Calculated properties

atomic Cl adsorbed on Si-terminated NiSi2(111) precovered with 7.8 H per nm², 1.15 nm² cell / r2SCAN+rVV10//rev-vdW-DF2 (remark: the same calculation in rev-vdW-DF2 missed its lab check on clean surfaces) / chemisorption or physisorption energy (negative if bound): -3.16 eV / change in adsorption energy relative to the clean surface (positive = weaker binding): 0.52 eV
polar orthorhombic HfO2 with Sn substituting for 6.25% of the cations, (001) growth plane, 0% biaxial strain, disorder represented by a single quasi-random Hf30Sn2O64 supercell / r2SCAN+rVV10 / average dynamical charge of Sn, Born (transverse): 4.55 e / average dynamical charge of Hf, Born (transverse): 5.19 e / average dynamical charge of O, Born (transverse): -2.58 e
IrAl (Pm-3m, cubic), migration of the Ir vacancy, diffusion of the material's own atoms / r2SCAN meta-GGA (remark: not checked against measurements; the ideal crystal is unstable in this method; activation energies built on it missed their lab check) / Em (3D): 5.16 eV
gaseous VCpF⁻, quintet, anion of: (cyclopentadienyl)fluorovanadium / r2SCAN-D4//ωB97X-D3(BJ) (remark: the triplet is spin-contaminated, so the true gap may differ much; a ground state's spin is unsure; the ion is at best metastable) / relative electronic energy of the triplet (quintet = 0): 0.16 eV
Ge-doped AlP (F-43m, 6.25% of Al sites substituted, 1.5×10²¹ cm⁻³), periodic neutral impurities, r2SCAN lattice of the undoped host, spin-orbit coupling neglected / TASK on r2SCAN geometries (remark: not checked against measurements; its carriers are neither clearly free nor bound) / fraction of the conduction band edge state on germanium: 6.7 % / CBM spin splitting (minority − majority): 0.080 eV
the transition state of the gas-phase protolysis BCl3 + CH3SH → BCl2SCH3 + HCl, singlet path / ωB97X-D3(BJ) / H···Cl separation in the nascent bond: 1.53 Å / Mayer bond order of the developing hydrogen–chlorine bond: 0.49
ordered Hf0.5Zr0.5O2 (Pc, monoclinic), substitutional W impurity at the Hf site next to a vacant Zr site (W(Hf)–Va(Zr)), polar orthorhombic phase, Hf and Zr in alternate (001) planes, charge -3, spin 1/2, about C1 symmetry, nucleus: Zr with 7 O at 2.03 to 2.26 Å, 3.75 Å from the atom with the most spin / PBEsol on HSE06 geometries / Voronoi spin population of the atom: 0.015 electrons
an extra Ga atom in amorphous Al3O3N, charge +3, mean over cells' lowest sites / r2SCAN meta-GGA (remark: this method missed its lab check; a learned potential made the glass) / distance between Ga and the closest atom: 1.85 Å
monoclinic HfO2(001) slab confined between the (001) faces of two Ti3AlC electrodes, O atom (bonded to 3 Hf at 2.01 to 2.12 Å; 2.9 Å from the defect's centre; 3.4 Å into the monoclinic HfO2(001) from the electrode's outer plane) at N on O's site (1.7 Å into the monoclinic HfO2(001) from the electrode's outer plane) in a stack / LAK ΔSCF on r2SCAN geometries (remark: atoms' shifts narrowly missed their lab check; one small model of the interface; atoms move off their sites; the stack's own moments are left out; the shift's zero is unsure by a few tenths of an eV) / O 1s core-level shift relative to the mean binding energy 3 to 5.5 Å from the metal in defect-free monoclinic HfO2(001): -0.61 eV
InGaZnO4 (amorphous, OH coverage 6.9 nm⁻²), reaction O-H* + SiMe3(NHSiMe3) → O-SiMe3* + SiMe3(NH2) (first ligand exchange), A_cell = 1.16 nm² / HSE06-D3(BJ)//r2SCAN+rVV10 (remark: r2SCAN+rVV10 missed its lab check on barriers; one patch of a glass that a learned potential made) / energy barrier relative to the adsorbed reactants: 1.24 eV / ΔE‡ relative to separated reactants: -0.24 eV / reverse activation barrier Ea,r with respect to the adsorbed products: 1.75 eV / overall barrier for reaction and desorption, taken as the largest uphill energy difference from any earlier to any later state: 1.24 eV
hydroxylated α-cristobalite SiO2(101) with 4.9 single silanols per nm², reaction O-Fe(C5H5)* + H2S → O-Fe(SH)* + CpH (co-reactant's ligand exchange; following O-H* + FeCp2 → O-Fe(C5H5)* + CpH; the grafted Fe is bonded to one O and one OH of the surface), in-plane supercell area 1.63 nm² / r2SCAN+rVV10 / R(H-C) in the transition-state geometry, new bond: 1.48 Å / R(Fe-S) in the transition-state geometry, new bond: 2.41 Å / R(S-H) in the transition-state geometry, bond broken: 1.61 Å / TS bond length r(Fe–C), shortest of 5 bonds broken in the reaction: 2.22 Å / length of the longest of 5 scissile Fe–C bonds in the TS geometry: 3.04 Å / minimum possible magnitude of the imaginary frequency at the saddle point: 816 cm^-1
a-InGaO (In:Ga = 1:2), O atom (of a hydroxyl; neighbours Ga at 1.97 Å (which has 4 O), In at 2.21 Å (6 O), In at 2.42 Å (6 O); H at 0.995 Å; 1.0 Å from the defect) at interstitial H (charge +1; as a hydroxyl; nearest metals Ga at 2.3 Å, In at 2.6 Å, In at 2.6 Å, Ga at 2.7 Å and Ga at 2.7 Å) / LAK on r2SCAN geometries (remark: such values missed their lab check; a learned potential made the glass) / ¹⁷O QCC (C_Q): -4.13 MHz / EFG asymmetry parameter η: 0.49